{"compound": "Cu3Co", "space_group": "R-3m, rhombohedral", "method": "vdW-DF2", "net moment [μB per atom]": 0.42}